Simulation summary

compound  space group  system  theory  remark  result
a-InGaZnO4 (cooling rate 3 K/ps)  -  In atom (bonded to 6 O at 2.09 to 2.37 Å), sample 7, generated by quenching, no defect introduced  LAK on r2SCAN geometries  such values missed their lab check, which had only other elements; a learned potential made the glass  C_Q (e²qQ/h) of ¹¹⁵In 127 MHz
clean tungsten (110) surface  -  HfCl4 adsorbed on a full inhibitor layer of iodoethane (bound by EtI → C2H4* + I* + ½ H2; 2.7 per nm²), less one molecule per cell,, 1.48 nm² of surface per supercell  r2SCAN+rVV10  not checked against measurements; the inhibitors move aside, over an unknown barrier; the reference layer relaxed to a lower form  energy change on adsorption of the intact molecule (negative if bound) -2.01 eV
dimerized Si(100)-(2×1), θ(H) = 1 ML, one H on every dimer atom  -  reaction Si-H* + MoO2Cl2 → Si-MoO2Cl* + HCl (ligand exchange on a hydrogen-ended surface), slab model with a 1.18 nm² lateral cell  HSE06-D3(BJ)//r2SCAN+rVV10  not checked against measurements  adsorption energy before reaction (negative if bound) -0.64 eV; energy of reaction between isolated reactants and isolated products 0.31 eV; reaction energy from separated reactants to adsorbed products, before desorption 0.07 eV; product desorption energy 0.24 eV
added Co atom in a-SiN:H (H content 20 at.%)  -  charge state q = 0, lowest-energy site per supercell, averaged over supercells  DD-PBE0 on r2SCAN geometries  not checked against measurements; the glass is a bond-switching model; the glass settled further in some cells  dissolution energy with respect to a free Co atom -1.69 eV
RuAl  Pm-3m, no. 221  substrate-free layer, 2.95 nm thick, parallel to the (110) plane, 14 layers of atoms, upper face decorated with ordered nitrogen adatoms at an areal density of 7.9 nm⁻²  RPBE on rescaled r2SCAN geometries  this method missed its lab check on elements' work functions  average work function of the top and bottom surfaces 5.08 eV
bare rutile TiO2(110)  -  reaction Ti* + Htfac(g) → Ti(tfac)* + H* (on O) (tfac = trifluoroacetylacetonate) at a top Ti atom (originally bonded to 5 O), 1.15 nm² cell  r2SCAN+rVV10  not checked against measurements; sensitive to the slab's thickness  ligand uptake energy (negative = exothermic) -2.20 eV
neutral Nb atom interacting with a neutral Os atom in vacuum  -  lowest state found, E(AB) − E(A) − E(B)  scalar-relativistic MP2  not checked against measurements  interatomic potential energy U(r) at r = 0.9 Å 372.7 eV; interatomic potential energy U(r) at r = 1 Å 219.8 eV
methyl-functionalized amorphous SiO2 (model of SiOCH) with 2.8 Si-CH3/nm² and 1.4 OH/nm²  -  full inhibitor layer of aniline (bound by aniline → C6H6N* + H*, opening a bond of the surface), A = 1.45 nm², θ = 4.1 molecules nm⁻²  r2SCAN+rVV10  one patch of a glass that a learned potential made; sensitive to the site; the slab may have a lower form; this layer may not form  mean interatomic distance of the N-Si bonds to the surface 1.73 Å; mean Bader charge of the largest adsorbed fragment of a molecule -0.79 e; inhibitor-induced change in the dipole moment of the cell, relative to the uninhibited surface, positive if its positive end points away from the surface 0.13 e Å
aqueous [Al(C5HF6O2)(H2O)4]²⁺  -  octahedral, singlet, ligand bound by 2 carbonyl O; ligand, in any protonation state: hexafluoroacetylacetonate  ωB97M-V/SMD//B3LYP-D4 with no outer waters  -  IAO net charge q(Al) 1.54 e; intrinsic atomic orbital charge on the hexafluoroacetylacetonate ligand -0.46 e; mean IAO fragment charge per aquo ligand 0.23 e; maximum hydrogen IAO charge 0.463 e
3-layer stack of BN in Ab Bc Ab stacking  -  stacking written from the bottom layer up, anion sites capitalized, field-effect doping with two symmetric gates, 300 K electronic temperature, no relaxation upon doping, top vacuum referenced to bottom vacuum, both extrapolated to the midpoint between the two surface atomic planes  rev-vdW-DF2  the same calculation in r2SCAN+rVV10 missed its lab check  ΔV at n_h = 3×10¹³ cm⁻² 0.0 mV; ΔV at n_h = 1×10¹³ cm⁻² 0.0 mV; ΔV at n_h = 0.3×10¹³ cm⁻² 0.0 mV; potential step at charge neutrality 0.0 mV
alpha-Si3N4  P31c, no. 159  substitutional C impurity at the N site (CN), Wyckoff 2a site, 3-fold coordinated by Si, mean neighbour distance 1.73 Å  r2SCAN with HSE06 band edges  the host's gap may be too narrow; this method missed its lab check  E(0/1+) - E_VBM 1.29 eV; E_CBM - E(0/1+) 4.84 eV; E(1-/0) - E_VBM 2.74 eV; E_CBM - E(1-/0) 3.39 eV
bare Si0.5Ge0.5(100) in the p(2×2) buckled-dimer reconstruction  -  C atom (in C4H12NSi; bonded to 3 H and N; one of 2 alike) of reacted SiMe2(NMe2)2 (split into C4H12NSi (on Ge and Si) and C2H6N (on Si)), at a coverage of 0.82/nm²  r2SCAN ΔSCF on r2SCAN+rVV10 geometries  its lab check passed, but had no case like this; one random arrangement of the alloy; other products may be lower  carbon 1s ionisation energy referred to the adsorbate-free surface's vacuum level after calibration against a single measured line 290.96 eV